DFT results

Formula & Space group & System & Method & Remark & Result \\
\hline
gaseous MoPhCl5 & - & name: pentachloro(phenyl)molybdenum & ωB97M-V without VV10//ωB97X-D3(BJ) & not checked against measurements & average static electronic dipole polarizability 30.3 Å^3 \\
the gas-phase dissociation CdBr2⁻ → CdBr⁻ + Br & - & - & ωB97M-V//ωB97X-D3(BJ) & not checked against measurements & reaction energy for dissociation at 0 K 2.62 eV \\
β-Si3N4(0001) with surface densities of 6.0 nm⁻² for NH2 and 6.0 nm⁻² for NH & - & band of the antisymmetric C-H stretch of CH2 bonded to two C (mixed with the antisymmetric C-H stretch of CH2 bonded to C and Si; antisymmetric C-H stretch of CH3 bonded to C; one mode per cell) at the reacting site after the step N-H* + Si(nPr)Cl3 → N-Si(nPr)Cl2* + HCl, 1.5 nm² surface cell & r2SCAN+rVV10 & such values missed their lab check in r2SCAN+rVV10; the product may have lower forms & wave number (harmonic) 3063 1/cm; anharmonic wavenumber ν̃_anh (Morse approximation) 2932 1/cm; harmonic freq. (deuterated, H → D) 2267 1/cm \\
ScCu2Si2 & I4/mmm & averaged over orientations, single crystal with fully diffuse surfaces & r2SCAN + a Boltzmann size-effect model & not checked against measurements; its bulk resistivity comes from a calculation that missed its lab check & film resistivity ρ at t = 5 nm, T = 295 K 25.9 μΩ-cm; film resistivity ρ at t = 10 nm, T = 295 K 18.3 μΩ-cm; film resistivity ρ at t = 20 nm, T = 295 K 14.0 μΩ-cm; film resistivity ρ at t = 50 nm, T = 295 K 11.3 μΩ-cm \\